At the r2SCAN+SOC level, RhPt2B (Pmmn) shows an average DOS within approximately ±0.4 eV of the Fermi level of 0.640 states/eV per atom. At the rev-vdW-DF2 level, a Zr_Y center in ThSi2-type yttrium disilicide (I41/amd) (1 in 10) shows an average DOS within approximately ±0.4 eV of the Fermi level of 0.428 states/eV per atom.